{"compound": "thermal ALD of RuAl on Al-terminated RuAl(100) from RuCl4, then AlCl3, then H2", "system": "doses: 10 Pa for 2 s then 100 Pa for 10 s then 100 Pa for 10 s, with 5 s purges", "method": "a mean-field microkinetic model on RPBE//rev-vdW-DF2 (worse than guessing on published processes)", "remark": "this model missed its lab check; growth from the precursor alone may be false; no growth of RuAl; that may be false, as this functional puts deposition too far uphill", "net areal density of Al atoms added per cycle at 100 °C [atoms/nm²]": 0.00, "net areal density of Ru atoms added per cycle at 100 °C [atoms/nm²]": 0.00}